{"formula": "cubic ZnGaCr₄S₈", "sg": "No. 216", "xc": "DFT-PBEsol", "current weighted mean free path at 300 K [nm]": 7.4, "currents spin polarisation towards the majority [%]": -100}
{"formula": "tau-Co₂₀Al₃B₆", "xc": "DFT-PBEsol", "current weighted mean free path at 300 K [nm]": 7.0, "currents spin polarisation towards the majority [%]": 63}
{"formula": "hexagonal Co₃Pd", "sg": "No. 194", "xc": "DFT-PBEsol", "current weighted mean free path at 300 K [nm]": 61, "currents spin polarisation towards the majority [%]": 90}
{"formula": "Mn2CoSn3", "sg": "Cmmm", "xc": "DFT-PBEsol", "current weighted mean free path at 300 K [nm]": 14, "currents spin polarisation towards the majority [%]": 77}
{"formula": "tetragonal MnPd₇Ge₂", "sg": "No. 139", "xc": "DFT-PBEsol", "current weighted mean free path at 300 K [nm]": 16, "size of the currents spin polarisation [%]": 0.0}
{"formula": "tetragonal Co₄Pt₃", "sg": "No. 139", "xc": "DFT-PBEsol", "current weighted mean free path at 300 K [nm]": 29, "currents spin polarisation towards the majority [%]": 86}
{"formula": "MnFe5Al6", "sg": "Cmmm", "xc": "DFT-PBEsol", "current weighted mean free path at 300 K [nm]": 5.1, "currents spin polarisation towards the majority [%]": 19}
{"formula": "tetragonal Ni₈Ir", "sg": "No. 139", "xc": "DFT-PBEsol", "current weighted mean free path at 300 K [nm]": 24, "currents spin polarisation towards the majority [%]": 79}